Simulation summary

- K3Ag3MgBr8 (R-3m): r2SCAN+rVV10 nearest-neighbour bond length d(Mg–Br) 2.72 Å, nearest-neighbour bond length d(Ag–Br) 2.87 Å, nearest-neighbour bond length d(K–Br) 3.20 Å
- Ca2Mg12Au7 (P-6): DFT-r2SCAN K0 62 GPa
- Zintl phase NaTl: DFT-r2SCAN partial DOS of Tl 6s states at EF per eV and Tl atom 0.073, partial DOS of Tl 6p states at EF per eV and Tl atom 0.38
- GdMoO4Br (P-1): r2SCAN shifted to the HSE06 gap zero-frequency electronic refractive index 2.03, high-frequency relative permittivity 4.12, refractive index at 589 nm 2.09, zero-frequency electronic birefringence Δn(0) 0.144, Δn(589 nm) 0.161, Abbe number Vd 24
- GdZnPO (R-3m), gadolinium-155 Mössbauer spectra: DFT-r2SCAN Gd Mössbauer isomer shift with respect to a source in SmPd3 0.53 mm/s, quadrupolar coupling constant at the Gd nucleus 0.21 mm/s, principal component of the electric field gradient at the gadolinium site 0.47 ×10²¹ V/m², η of the EFG at Gd 0.02
- Cu4AgZn8 (I4/mmm): DFT-r2SCAN elastic shear modulus 52.3 GPa, Young's modulus of elasticity 135 GPa, Poisson's ratio ν 0.29, mass density 8.25 g cm⁻³, bulk modulus (K) 110 GPa, universal elastic anisotropy index 0.41
- NaV3O7 (C2): r2SCAN+U hole eff. mass (b direction) 2.0 mₑ, effective mass of holes at an angle of 3° to [101] 2.5 mₑ, effective mass of holes at an angle of 20° to [10−1] 6.5 mₑ
- Tl2PbNb2O7 (C2/m): r2SCAN+rVV10 shifted to the HSE06 gap zero-frequency electronic refractive index 2.45, high-frequency relative permittivity 6.00, refractive index at 589 nm 2.56, zero-frequency electronic birefringence Δn(0) 0.152, Δn(589 nm) 0.177, direct-transition absorption onset at α = 1 × 10⁴ cm⁻¹ 3.72 eV
- GdReB4 (Pbam): DFT-r2SCAN principal component of the electric field gradient at the gadolinium site -6.79 ×10²¹ V/m², η of the EFG at Gd 0.82, absolute value of eQV_zz/h at the gadolinium nucleus 209 MHz, highest Gd NQR frequency 115 MHz, principal component of the electric field gradient at the rhenium site 8.89 ×10²¹ V/m², η of the EFG at Re 0.38
- La6As3P2Se (C2/m): r2SCAN+rVV10 avg. Bader vol. (La) 22.8 Å^3, avg. Bader vol. (As) 35.1 Å^3, avg. Bader vol. (P) 33.6 Å^3, avg. Bader vol. (Se) 33.6 Å^3
- RbKPdS2 (Imm2): r2SCAN+SOC r²SCAN energy gap with spin-orbit interaction 1.32 eV
- CaPt2In (P6_3/mmc): DFT-r2SCAN L* 77, CIE a* 1, CIELAB b* -1, C* value in CIELAB color space 2